Computed values

r²SCAN run on YRuIn2 (No. 63) finished: absorption of a small sphere in water (400 to 700 nm) = 12 μm²/μm³, absorption of a small sphere in water (700 to 1350 nm) = 6.5 μm²/μm³
r²SCAN run on V2Ni5Ru (No. 55) finished: absorption of a small sphere in water (400 to 700 nm) = 7.3 μm²/μm³, absorption of a small sphere in water (700 to 1350 nm) = 2.0 μm²/μm³
r²SCAN run on Cu5ZnGe (C2/c) finished: absorption of a small sphere in water (400 to 700 nm) = 20 μm²/μm³, absorption of a small sphere in water (700 to 1350 nm) = 3.5 μm²/μm³
r²SCAN run on NbWAl6 (No. 123) finished: absorption of a small sphere in water (400 to 700 nm) = 5.8 μm²/μm³, absorption of a small sphere in water (700 to 1350 nm) = 3.4 μm²/μm³
r²SCAN run on delta′-LiAl3 (No. 221) finished: absorption of a small sphere in water (400 to 700 nm) = 6.1 μm²/μm³, absorption of a small sphere in water (700 to 1350 nm) = 2.5 μm²/μm³
r²SCAN run on Zr2Al3Si2 (C2/m) finished: absorption of a small sphere in water (400 to 700 nm) = 11 μm²/μm³, absorption of a small sphere in water (700 to 1350 nm) = 5.2 μm²/μm³
r²SCAN run on Gd2Zn17 (No. 166) finished: absorption of a small sphere in water (400 to 700 nm) = 9.8 μm²/μm³, absorption of a small sphere in water (700 to 1350 nm) = 4.1 μm²/μm³
r²SCAN+rVV10 run on SrSb2 (No. 35) finished: absorption of a small sphere in water (400 to 700 nm) = 14 μm²/μm³, absorption of a small sphere in water (700 to 1350 nm) = 4.5 μm²/μm³
r²SCAN run on LaZn2Sn2 (I4/mmm) finished: absorption of a small sphere in water (400 to 700 nm) = 12 μm²/μm³, absorption of a small sphere in water (700 to 1350 nm) = 4.2 μm²/μm³
r²SCAN run on Fe3Rh4Al (No. 47) finished: absorption of a small sphere in water (400 to 700 nm) = 10 μm²/μm³, absorption of a small sphere in water (700 to 1350 nm) = 4.3 μm²/μm³
r²SCAN run on Sr4Pd3P (No. 25) finished: absorption of a small sphere in water (400 to 700 nm) = 19 μm²/μm³, absorption of a small sphere in water (700 to 1350 nm) = 9.3 μm²/μm³
r²SCAN run on Pd2CuAu4 (C2/m) finished: absorption of a small sphere in water (400 to 700 nm) = 21 μm²/μm³, absorption of a small sphere in water (700 to 1350 nm) = 5.3 μm²/μm³
r²SCAN run on IrPd2Al3 (P4/mmm) finished: absorption of a small sphere in water (400 to 700 nm) = 25 μm²/μm³, absorption of a small sphere in water (700 to 1350 nm) = 6.8 μm²/μm³
r²SCAN run on Sr2PdAg3 (No. 25) finished: absorption of a small sphere in water (400 to 700 nm) = 28 μm²/μm³, absorption of a small sphere in water (700 to 1350 nm) = 9.0 μm²/μm³
r²SCAN run on Na2ZnSi (No. 63) finished: absorption of a small sphere in water (400 to 700 nm) = 10 μm²/μm³, absorption of a small sphere in water (700 to 1350 nm) = 1.5 μm²/μm³
r²SCAN run on Fe4Pd5Ag (P4/mmm) finished: absorption of a small sphere in water (400 to 700 nm) = 16 μm²/μm³, absorption of a small sphere in water (700 to 1350 nm) = 5.1 μm²/μm³
r²SCAN run on La3Rh2 (P-3m1) finished: absorption of a small sphere in water (400 to 700 nm) = 14 μm²/μm³, absorption of a small sphere in water (700 to 1350 nm) = 6.3 μm²/μm³
r²SCAN run on MgIr2Ga (No. 225) finished: absorption of a small sphere in water (400 to 700 nm) = 18 μm²/μm³, absorption of a small sphere in water (700 to 1350 nm) = 10 μm²/μm³
r²SCAN run on BaRhGe (No. 14) finished: absorption of a small sphere in water (400 to 700 nm) = 19 μm²/μm³, absorption of a small sphere in water (700 to 1350 nm) = 5.9 μm²/μm³
r²SCAN run on CaLa2Au6 (No. 191) finished: absorption of a small sphere in water (400 to 700 nm) = 30 μm²/μm³, absorption of a small sphere in water (700 to 1350 nm) = 7.0 μm²/μm³
r²SCAN run on NiRhB (No. 12) finished: absorption of a small sphere in water (400 to 700 nm) = 18 μm²/μm³, absorption of a small sphere in water (700 to 1350 nm) = 4.6 μm²/μm³
r²SCAN run on Rh5Cu (No. 123) finished: absorption of a small sphere in water (400 to 700 nm) = 7.5 μm²/μm³, absorption of a small sphere in water (700 to 1350 nm) = 1.6 μm²/μm³
r²SCAN+rVV10 run on La4BiTe3 (No. 139) finished: absorption of a small sphere in water (400 to 700 nm) = 13 μm²/μm³, absorption of a small sphere in water (700 to 1350 nm) = 20 μm²/μm³
r²SCAN run on Ca5Ag5Zn2 (C2/m) finished: absorption of a small sphere in water (400 to 700 nm) = 34 μm²/μm³, absorption of a small sphere in water (700 to 1350 nm) = 4.3 μm²/μm³